near-interfacial P atom occupying one C site in a stack of SiO$_{2}$ on the polar planes of 4H-SiC, 4H-SiC(0001) Si-face/SiO$_{2}$, interface no. 1, 3.8 Å on the semiconductor side | HSE (remark: one site in one model; one charge is only metastable; this method missed its lab check) | thermodynamic charge-state transition energy (+1/0) measured from the valence band top of 4H-SiC 3.14 eV | thermodynamic charge-state transition energy (0/-1) measured from the valence band top of 4H-SiC 3.37 eV